Calculated properties

| Formula | Case | Theory | Remark | Result |
|---|---|---|---|---|
| Ga-Zn-O in the amorphous phase (Ga:Zn at. ratio 2:1) | Zn atom (with a share of the trapped electrons; neighbours O at 1.93, 1.97 and 2.16 Å; nearest metal Ga at 2.37 Å; 4.59 Å from the defect) at an O vacancy holding one H (charge -1; as H on metal; the missing O was bonded to 2 Ga and 1 Zn; nearest metals Zn at 1.8 Å, Ga at 1.8 Å, Ga at 2.4 Å, Ga at 3.0 Å and Ga at 3.2 Å) | LAK ΔSCF on r2SCAN geometries | not checked against measurements; a learned potential made the glass; it may ionize in a larger cell; metals trap two of the electrons; without the cell's charged background, about 0.2 eV higher per unit of positive charge | zinc 2p core-level binding energy minus its mean value in the film without defects -0.62 eV |
| amorphous In-Ga-Zn oxide (In:Ga:Zn = 1:4:1) | H atom (neighbours Ga at 1.64 Å (which has 3 O), In at 2.20 Å (5 O); nearest O at 2.59 and 2.75 Å) at an O vacancy holding one H (charge 0; as H on metal; the missing O was bonded to 1 In and 2 Ga; nearest metals Ga at 1.7 Å, Ga at 1.9 Å, In at 2.4 Å, Ga at 3.4 Å and Zn at 3.5 Å) | LAK on r2SCAN geometries | not checked against measurements; a learned potential made the glass; it may ionize in a larger cell; this form is never the stable one in HSE06 | ¹H Fermi contact hyperfine coupling 106 MHz; ¹H A-tensor principal value (smallest by absolute value) 99.0 MHz; principal hyperfine parameter A$_{ii}$ of ¹H (second largest in magnitude) 101 MHz; principal ¹H hyperfine coupling constant of greatest magnitude 116 MHz |
| hydroxylated monoclinic HfO2(-111), with 2.3 terminal OH and 2.3 bridging OH per nm² | Cl atom (bonded to Hf of the surface) of reacted WCl6 (split into Cl5W (on Hf and O) and Cl (on Hf)), coverage 0.76 per nm² | r2SCAN ΔSCF on r2SCAN+rVV10 geometries | its lab check passed, but had no case like this; other products may be lower | BE(Cl 2p3/2) relative to E$_{vac}$ of the surface prior to adsorption (single-line experimental calibration) 202.74 eV |
| pre-reactive complex of the gas-phase protonolysis reaction Sc(N(CH$_3$)$_2$)3 + CH$_3$OH -> Sc(N(CH$_3$)$_2$)2(CH$_3$O) + HN(CH$_3$)$_2$ | S = 0 | ωB97X-D3(BJ) | - | S − S(separated reactants) at 298 K and 1 bar -144.8 J/(mol K); q$_{Hirshfeld}$ (first reactant fragment) -0.25 e |
| gas-phase addition W((CH$_3$)$_3$CN)2(N(CH$_3$)$_2$)2 + N$_2$H$_4$ -> W((CH$_3$)$_3$CNH)((CH$_3$)$_3$CN)(N(CH$_3$)$_2$)2(NH$_2$NH) | - | ωB97X-D3(BJ) | - | q$_{Hirshfeld}$(W) in the product 0.68 e |
| P21/c Hf$_{0.5}$Zr$_{0.5}$O$_2$ with 3.12% of the cations replaced by Si and 3.12% by Ce | fully relaxed Hf$_{15}$Zr$_{15}$SiCeO$_{64}$ supercell, one special quasi-random structure | DFT-LDA | not checked against measurements | calculated band-gap energy (counting any defect levels) 2.2 eV |
| amorphous Si$_{28}$B$_6$P$_4$O$_{75}$ (BPSG, 3 B : 2 P : 14 Si) | reaction B-O + CH3OH → B-OCH3 + H-O of one molecule with one B-O bond, for one 1.37 Å B–O bond chosen for a low-energy transition state, attacked B bonded to 3 O, leaving O bonded to 1 B and 1 Si with a bond angle of 125° | r2SCAN+rVV10 | barely checked against measurements; the glass is a bond-switching model; probably about 0.2 eV too low, to judge by coupled cluster on molecules | barrier height ΔE‡ relative to the infinitely separated molecule and glass 0.49 eV; activation energy relative to the molecule's lowest-energy state next to the bond 1.17 eV |
| shorted capacitor of polar (Pca21) Hf0.5Zr0.5O2 (001) on Ti-ended TiN(111) and under Au(111) | 8 cation planes thick, ordered alloy, rock-salt TiN and fcc Au strained to fit the film, abrupt single-domain model, polarization counted from cubic fluorite | PBEsol with a finer k-mesh on r2SCAN+rVV10 geometries | not checked against measurements; an electrode reconstructed | excess energy of the P↑ state over the P↓ state -1.63 J/m2 |
| the reaction CH3NCH2* → CH3N* + CH2* on Al/Cu-terminated θ-CuAl2(101) | - | harmonic transition-state theory on optB88-vdW//rev-vdW-DF2 | the same calculation in rev-vdW-DF2 missed its lab check on barriers | log10 k$_f$(200 °C) in s⁻¹ -1.7; log10 k$_f$(300 °C) in s⁻¹ 1.0; log10 k$_f$(400 °C) in s⁻¹ 2.9; common logarithm of the rate constant of the back reaction in s⁻¹ per site, at 300 °C and unit coverages -2.5; log₁₀ of the surface reaction probability per collision from the gas phase at 300 °C -3.1 |
| bimolecular oxidative-addition reaction between RuCl2(CO)2(g) and CH3CH2I(g) producing Ru(C2H5)Cl2I(CO)2(g) | - | r2SCAN-D4//ωB97X-D3(BJ) | the same calculation in ωB97M-V missed its lab check on activation energies; backside and radical paths weren't searched | activation enthalpy at 298 K relative to the separated reactants on the singlet surface 33.7 kJ/mol |
| α-cristobalite SiO2(101) with 4.9 single silanols per nm² | loss peak (mostly the O-H stretch of weakly hydrogen-bonded OH bonded to Si; the higher in wavenumber of 2 such) in the infrared difference spectrum (after less before, reacting groups only, field normal to the surface, 20 cm-1 line width) of the step O-H* + SiPh(OMe)3 → O-SiPh(OMe)2* + MeOH, 1.6 nm² cell | r2SCAN+rVV10 | such values missed their lab check in r2SCAN+rVV10; the product may have lower forms | vibrational frequency in the harmonic approximation 3772 cm⁻¹ |
| amorphous SiBCN (hydrogen content 8 at.%, cell composition Si$_{28}$B$_{24}$N$_{54}$C$_8$H$_{10}$) | reaction Si-C + CH3OH → Si-OCH3 + H-C of one molecule with one Si-C bond, attack on Si bonded to 3 N and 1 C, at one 1.82 Å bond chosen for a low-energy TS, the leaving C linked to 1 B and 2 Si with angles of 106° and 133° to that bond | rev-vdW-DF2 on r2SCAN+rVV10 geometries | not checked against measurements; the glass is a bond-switching model; other bonds change too; this glass's gap and easiest reactions may be those of defects; counted from a lower form of the glass | energy of the pre-reaction complex relative to the gas-phase molecule and the bare glass -0.73 eV |
| reaction in water of the NH$_2$O⁻ anion with the silicon nitride model compound SiF$_3$-N(SiH$_3$)$_2$ to break the Si–N bond | explicit solvation by 3 further H2O, 1 mol dm⁻³ etchant, by an associative mechanism | LC-ωPBE-D3(BJ)/SMD//B3LYP-D4 | this method missed its lab check; the change with temperature is unreliable; ωB97M-V's Si-N barriers are far below those from measured etch rates | lg(k/s⁻¹) per bond from Eyring theory at 80 °C and c(etchant) = 1 mol/L 6.0 |
| clean Si(001)-2×1 | reaction PH3(g) → PH2* + H* (dissociative adsorption) at neighbouring atoms of two dimers in one row (bare Ge and bare Ge), 2.36 nm² cell | r2SCAN+rVV10 | this method missed its lab check on barriers; a state with two lone dangling bonds may have a lower, spin-polarized form | E$_{TS}$ relative to separated reactants -0.44 eV; reverse activation energy 1.09 eV |
| In-Zn-O in the amorphous phase (In:Zn at. ratio 1:3) | Zn atom (bonded to 4 O; 2.88 Å from the defect) at interstitial H (charge -1; as a hydroxyl; nearest metals Zn at 2.4 Å, Zn at 2.4 Å, Zn at 2.7 Å, Zn at 2.8 Å and Zn at 2.9 Å) | r2SCAN meta-GGA | not checked against measurements; a learned potential made the glass; it may ionize in a larger cell; metals trap two of the electrons, and in HSE06 such forms are almost never as stable as charge +1; includes a lasting rearrangement of the glass; without the cell's charged background, about 0.2 eV higher per unit of positive charge; with the core hole its sign may differ | initial-state chemical shift of the Zn 1s binding energy from its mean in the defect-free film 0.04 eV; initial-state Zn 1s core-level binding energy shift relative to the same atom in the defect-free structure -0.22 eV |
| (0001)-oriented hexagonal La$_2$O$_3$ with a hydroxylated surface (OH coverage: 10.0 nm⁻²) | loss peak (mostly the O-H stretch of OH bonded to three La) in the infrared difference spectrum (after less before, reacting groups only, field normal to the surface, 20 cm-1 line width) of the step O-H* + SiMe3(NMe2) → O-SiMe3* + HNMe2, cell area 1.2 nm² | r2SCAN+rVV10 | such values missed their lab check in r2SCAN+rVV10; one of several forms of this termination; the product may have lower forms | vibrational frequency in the harmonic approximation 3816 cm⁻¹ |
| reaction of ZrCl$_3$F with HF to form ZrCl$_2$F$_2$ and HCl in the gas phase | - | r2SCAN-D4//ωB97X-D3(BJ) | the same calculation in ωB97M-V missed its lab check on transition metals' reaction enthalpies | enthalpy change of the reaction at 298 K -25.3 kJ/mol |
| amorphous-phase Ga$_2$O$_3$ | O atom (bonded to 3 Ga; 2.36 Å from the defect) at an O vacancy (charge +2; the missing O was bonded to 3 Ga; nearest metals Ga at 1.9 Å, Ga at 2.1 Å, Ga at 2.4 Å, Ga at 3.5 Å and Ga at 3.5 Å) | LAK on r2SCAN geometries | such values missed their lab check; a learned potential made the glass | ¹⁷O C_Q -3.82 MHz |
| initially bare GaN(10-10), after adsorbing 4.1 H per nm² | 0.99 nm² cell | r2SCAN+rVV10 | - | ⟨q$_{Bader}$⟩ before modification, surface N sites taking up 1 added H -1.59 e; q_N from Bader analysis, averaged over surface N with 1 bonded added H, after modification -1.49 e; ⟨d(N–Ga)⟩ of the intact back bonds before modification for surface N bonded to 1 of the added H atoms 1.858 Å; mean N–Ga back-bond length after modification, intact back bonds of surface N bonded to 1 added H 1.947 Å |
| amorphous In-Ga oxide (In:Ga = 1:5) | O atom (neighbours Ga at 1.88 Å (which has 4 O), Ga at 1.90 Å (5 O), Ga at 1.91 Å (5 O)), defect-free, quenched sample 8, 1 eV broadening, energy scale calibrated to ZnO's measured peak | r2SCAN with half a core hole | not checked against measurements; a learned potential made the glass | cross section at the 1st of 3 maxima in the O K-edge NEXAFS spectrum 1.65 Mb; oxygen K-edge photoabsorption cross section at peak 2 of 3 1.09 Mb; O K-edge XAS peak height (absolute cross section, 3rd of 3 peaks) 0.75 Mb |
| 4H-polytype SiC(0001) with a full layer of H, one on each top Si atom | recoil ejection of C from the surface, velocity given to the C atom at 50° from the outward normal, random unshadowed azimuth, C-Si bonds to the surface: 4, 2.10 Å beneath the highest atom, 0.98 nm² cell, T = 0 K | r2SCAN+rVV10 on r2SCAN geometries | not checked against measurements | E$_{removal}$ (neutral C to infinite separation, unrelaxed) 13.32 eV |
| second transition state in the aqueous cleavage of the Si-C bond of Si(OH)F2-CH2SiH3 (a cluster model of SiC or SiCO) by OH⁻ with N(CH3)4⁺ | 3 further explicit waters, etchant at 1 mol/L, its parts already together, associative path; at this point: Si-C breaks and H transfer | B3LYP-D4/C-PCM | - | length of the Si–C bond to the leaving group 2.714 Å; imaginary frequency magnitude 346 cm⁻¹ |
| bare Al(111) | reaction Et* → CH2=CH2* + H* (ligand's decomposition on a metal; following C2H6 → Et* + H), 1.10 nm² cell | transition-state theory on rev-vdW-DF2//r2SCAN+rVV10 | - | log10 of the rate constant in s⁻¹ at 100 °C -4.6; log10 of the rate constant in s⁻¹ at 200 °C -0.9; log10 of the rate constant in s⁻¹ at 300 °C 1.6; log10 of the rate constant in s⁻¹ at 400 °C 3.3 |
| bare Mo(110) | N atom (bonded to 2 C and Mo) of intact adsorbed Mo(NMe2)4, coverage 0.89 per nm² | r2SCAN+rVV10 | partly dissociated, with a bond stretched by over 18% | shortest N-C bond distance 1.43 Å; distance from N to its farthest bonded C neighbor 1.45 Å; bond distance R(N–Mo) 1.99 Å; z − z(top heavy atom of the adsorbate-free surface) 3.5 Å |